Simulation summary

r2SCAN run on amorphous ternary oxide containing indium and zinc in a mole ratio of 2 to 1, In atom (bonded to 6 O at 2.12 to 2.53 Å), defect-free, melt-quenched sample 6 (remark: such values missed their lab check, which had only other elements; a learned potential made the glass) finished: C_Q (e²qQ/h) of ¹¹⁵In = 202 MHz, asymmetry ηQ of the quadrupole coupling tensor = 0.85
HSE06 on r2SCAN geometries run on amorphous ternary oxide containing indium and zinc in a mole ratio of 5 to 1, In atom (bonded to 5 O at 2.11 to 2.20 Å), defect-free, melt-quenched sample 3 (remark: such values missed their lab check, which had only other elements; a learned potential made the glass) finished: C_Q (e²qQ/h) of ¹¹⁵In = 150 MHz
HSE06 on r2SCAN geometries run on amorphous In-Ga oxide (In:Ga = 2:1), In atom (neighbours O at 2.05, 2.11, 2.14, 2.22 and 2.23 Å; nearest metal In at 3.22 Å; 2.34 Å from the defect) at an O vacancy (charge +2; the missing O was bonded to 4 In; nearest metals In at 2.2 Å, In at 2.3 Å, In at 2.3 Å, In at 2.5 Å and In at 3.6 Å) (remark: such values missed their lab check, which had only other elements; a learned potential made the glass; the sign means little, as η is near 1) finished: C_Q (e²qQ/h) of ¹¹⁵In = -312 MHz, asymmetry ηQ of the quadrupole coupling tensor = 0.96
HSE06 on r2SCAN geometries run on amorphous In-Zn oxide (In:Zn = 1:3), In atom (bonded to 6 O; 3.77 Å from the defect) at an O vacancy with one H 3.7 Å away (charge -1; as H on metal; the missing O was bonded to 4 Zn; the metals nearest to the vacant site are Zn at 1.3 Å, Zn at 1.7 Å, Zn at 1.7 Å, Zn at 2.8 Å and In at 3.3 Å) (remark: such values missed their lab check, which had only other elements; a learned potential made the glass; it may ionize in a larger cell; metals trap two of the electrons, and in HSE06 such forms are almost never as stable as charge +1; includes a lasting rearrangement of the glass) finished: C_Q (e²qQ/h) of ¹¹⁵In = -132 MHz
r2SCAN run on amorphous phase of In-Ga-Zn-O with 5:1:3 cation stoichiometry, In atom (bonded to 6 O; 3.60 Å from the defect) at interstitial H (charge -1; as a hydroxyl; nearest metals In at 2.5 Å, In at 2.6 Å, In at 2.6 Å, Ga at 2.7 Å and Zn at 3.0 Å) (remark: such values missed their lab check, which had only other elements; a learned potential made the glass; it may ionize in a larger cell; metals trap two of the electrons, and in HSE06 such forms are almost never as stable as charge +1) finished: C_Q (e²qQ/h) of ¹¹⁵In = -267 MHz, asymmetry ηQ of the quadrupole coupling tensor = 0.47
LAK on r2SCAN geometries run on amorphous phase of In-Ga-Zn-O with 3:1:1 cation stoichiometry, In atom (bonded to 5 O; 4.00 Å from the defect) at an O vacancy (charge 0; the missing O was bonded to 2 In and 2 Zn; nearest metals Zn at 1.5 Å, In at 1.9 Å, In at 2.3 Å, Zn at 2.3 Å and Zn at 3.5 Å) (remark: such values missed their lab check, which had only other elements; a learned potential made the glass; it may ionize in a larger cell) finished: C_Q (e²qQ/h) of ¹¹⁵In = 188 MHz
r2SCAN run on amorphous ternary oxide containing indium and gallium in a mole ratio of 1 to 2, In atom (bonded to 5 O; to 6 O without the defect; 3.90 Å from the defect) at interstitial H (charge -1; as H on metal; nearest metals Ga at 1.5 Å, Ga at 2.8 Å, Ga at 3.0 Å, Ga at 3.3 Å and In at 3.4 Å) (remark: such values missed their lab check, which had only other elements; a learned potential made the glass; usually not the lowest form at this charge) finished: C_Q (e²qQ/h) of ¹¹⁵In = 299 MHz, asymmetry ηQ of the quadrupole coupling tensor = 0.24
HSE06 on r2SCAN geometries run on amorphous In-Zn oxide (In:Zn = 1:2), In atom (bonded to 6 O at 2.08 to 2.31 Å), defect-free, quenched sample 6 (remark: such values missed their lab check, which had only other elements; a learned potential made the glass) finished: C_Q (e²qQ/h) of ¹¹⁵In = -209 MHz
r2SCAN run on amorphous InGaZnO4, In atom (with a share of the trapped electrons; neighbours O at 2.16, 2.17, 2.22, 2.26 and 2.30 Å; nearest metal In at 3.03 Å; 1.9 Å from the defect) at an O vacancy with one H 2.4 Å away (charge -1; as H on metal; the missing O was bonded to 3 In and 1 Ga; the metals nearest to the vacant site are Ga at 1.4 Å, In at 1.9 Å, In at 2.1 Å, In at 2.5 Å and Ga at 3.4 Å) (remark: such values missed their lab check, which had only other elements; a learned potential made the glass; it may ionize in a larger cell; metals trap two of the electrons, and in HSE06 such forms are almost never as stable as charge +1; the sign means little, as η is near 1) finished: C_Q (e²qQ/h) of ¹¹⁵In = -79 MHz, asymmetry ηQ of the quadrupole coupling tensor = 0.95
HSE06 on r2SCAN geometries run on In2O3 in the amorphous state, In atom (bonded to 5 O; 2.10 Å from the defect) at an O vacancy (charge +2; the missing O was bonded to 3 In; nearest metals In at 2.0 Å, In at 2.1 Å, In at 2.2 Å, In at 3.4 Å and In at 3.6 Å) (remark: such values missed their lab check, which had only other elements; a learned potential made the glass) finished: C_Q (e²qQ/h) of ¹¹⁵In = -188 MHz
HSE06 on r2SCAN geometries run on amorphous phase of In-Ga-Zn-O with 10:1:1 cation stoichiometry, In atom (bonded to 5 O; 3.43 Å from the defect) at an O vacancy (charge +2; the missing O was bonded to 2 In and 1 Zn; nearest metals Zn at 1.7 Å, In at 2.5 Å, In at 2.6 Å, In at 3.4 Å and In at 3.5 Å) (remark: such values missed their lab check, which had only other elements; a learned potential made the glass) finished: C_Q (e²qQ/h) of ¹¹⁵In = 219 MHz
LAK on r2SCAN geometries run on amorphous ternary oxide containing indium and gallium in a mole ratio of 3 to 1, In atom (bonded to 6 O; 2.49 Å from the defect) at interstitial H (charge +1; as a hydroxyl; nearest metals Ga at 2.5 Å, In at 2.5 Å, In at 2.6 Å, In at 2.6 Å and In at 3.1 Å) (remark: such values missed their lab check, which had only other elements; a learned potential made the glass) finished: C_Q (e²qQ/h) of ¹¹⁵In = -264 MHz
r2SCAN run on amorphous phase of In-Ga-Zn-O with 1:4:1 cation stoichiometry, In atom (bonded to 6 O at 2.12 to 2.34 Å), defect-free, melt-quenched sample 3 (remark: such values missed their lab check, which had only other elements; a learned potential made the glass) finished: C_Q (e²qQ/h) of ¹¹⁵In = 177 MHz, asymmetry ηQ of the quadrupole coupling tensor = 0.74
r2SCAN run on amorphous phase of In-Ga-Zn-O with 3:2:1 cation stoichiometry, In atom (bonded to 5 O; to 6 O without the defect; 3.15 Å from the defect) at an O vacancy holding two H (charge +2; as one H on metal and a hydroxyl; the missing O was bonded to 2 In, 1 Ga and 1 Zn; nearest metals Zn at 1.8 Å, Ga at 1.9 Å, In at 2.8 Å, In at 2.8 Å and In at 3.2 Å) (remark: such values missed their lab check, which had only other elements; a learned potential made the glass) finished: C_Q (e²qQ/h) of ¹¹⁵In = 330 MHz, asymmetry ηQ of the quadrupole coupling tensor = 0.64
r2SCAN run on amorphous ternary oxide containing indium and gallium in a mole ratio of 1 to 1, In atom (bonded to 5 O at 2.12 to 2.26 Å), defect-free, melt-quenched sample 5 (remark: such values missed their lab check, which had only other elements; a learned potential made the glass; the sign means little, as η is near 1) finished: C_Q (e²qQ/h) of ¹¹⁵In = -247 MHz, asymmetry ηQ of the quadrupole coupling tensor = 0.98
HSE06 on r2SCAN geometries run on amorphous ternary oxide containing indium and zinc in a mole ratio of 1 to 1, In atom (bonded to 5 O and 1 H; to 6 O without the defect; 2.25 Å from the defect) at an O vacancy with one H 3.4 Å away (charge -1; as H on metal; the missing O was bonded to 3 In and 1 Zn; the metals nearest to the vacant site are Zn at 1.6 Å, In at 1.9 Å, In at 1.9 Å, In at 2.8 Å and In at 3.4 Å) (remark: such values missed their lab check, which had only other elements; a learned potential made the glass; it may ionize in a larger cell; metals trap two of the electrons, and in HSE06 such forms are almost never as stable as charge +1) finished: C_Q (e²qQ/h) of ¹¹⁵In = -178 MHz
r2SCAN run on amorphous phase of In-Ga-Zn-O with 2:3:1 cation stoichiometry, In atom (bonded to 5 O; 3.38 Å from the defect) at interstitial H (charge +1; as a hydroxyl; nearest metals Zn at 2.5 Å, In at 2.7 Å, Zn at 2.7 Å, In at 2.8 Å and Ga at 3.1 Å) (remark: such values missed their lab check, which had only other elements; a learned potential made the glass; includes a lasting rearrangement of the glass) finished: C_Q (e²qQ/h) of ¹¹⁵In = 224 MHz, asymmetry ηQ of the quadrupole coupling tensor = 0.76
r2SCAN run on amorphous phase of In-Ga-Zn-O with 2:1:2 cation stoichiometry, In atom (bonded to 5 O at 2.04 to 2.20 Å), defect-free, melt-quenched sample 6 (remark: such values missed their lab check, which had only other elements; a learned potential made the glass) finished: C_Q (e²qQ/h) of ¹¹⁵In = 248 MHz, asymmetry ηQ of the quadrupole coupling tensor = 0.60